At the DFT-r2SCAN level, SnNbPb₂O₆ (P4/mmm, tetragonal) shows a volume per atom of 13.6 A^3/atom. At the DFT-HSE06 level, AlIn₄Ca₅ (P4/mmm, tetragonal) shows a volume per atom of 28.2 A^3/atom.